Task: estimate the PBEsol result for cubic ordered ZnTe$_{0.75}$Se$_{0.25}$ [Pm$\bar{3}$m, #221].
Answer: heat of formation -0.20 eV atom⁻¹

Q: What does PBEsol give for rhombohedral C$_{3}$Ge$_{2}$Si$_{5}$ [R3m, #160] (2.5 GPa)?
A: The volume change is -1.912 %.

Task: estimate the r²SCAN+D3(BJ)-ATM result for rhombohedral S$_{8}$Sn$_{3}$Zr [R$\bar{3}$m, #166] (under uniaxial strain of +1.6% in the [0001] direction, other dimensions fixed).
Answer: ΔE vs. the undeformed cell 1.646 meV per atom and stress along the uniaxial loading direction (positive for tension) 1.397 GPa

Q: What does rev-vdW-DF2 give for Ge4SSeTe2 [Pm]?
A: The computed smallest valence-to-conduction band gap at the same k-point is 0.616 eV.

Task: estimate the PBE result for monoclinic Mo$_{2}$NbTi [C2/m, #12] ([001]–[010] shear strain: +3%).
Answer: density of states within about 0.2 eV of the Fermi energy 1.124 states/eV per atom, average band velocity magnitude at E$_{F}$ 4.475 10⁵ m/s, ΔE vs. the undeformed cell 3.184 meV per atom and τ$_{shear}$ 2.060 GPa

Q: What does WC give for a two-dimensional crystal of Al$_{2}$GaIn$_{3}$Se$_{6}$ (+1.5% equibiaxial in-plane strain) (remark: doubtful)?
A: The ionisation energy is 6.13 eV.

Task: estimate the PBEsol result for Al3NO3 [R-3m].
Answer: mean atomic volume 9.2 Å^3/atom

Task: estimate the r²SCAN result for WMo3N4 [C2/m] (-1.2% biaxial strain in the (100) plane).
Answer: a 12.47 Å, cell parameter along the b axis 2.819 Å, c-axis lattice parameter 4.891 Å, density 11.08 g cm⁻³, nearest-neighbor distance averaged over all atoms 2.157 Å and min. Mo–1NN distance 2.150 Å